* ScPdSi (Pnma), (001) facet, film thickness 3.7 Å: SevenNet-l3i5 (machine-learned potential) specific surface energy 1.53 J/m2
* CsAuSe2S (C2/c), (001) facet, film thickness 7.0 Å: LDA (remark: doubtful: it includes the strain energy of another functional's geometry) specific surface energy 0.16 J/m2
* ordered Mg0.4Cd0.6S (R-3m), (11-20) facet, film thickness 7.5 Å: PBEsol+D3(BJ) (remark: doubtful: it includes the strain energy of another functional's geometry) specific surface energy 1.16 J/m2
* Ca3PdCu (P2_1/m), (010) facet, film thickness 6.3 Å: r²SCAN specific surface energy 0.73 J/m2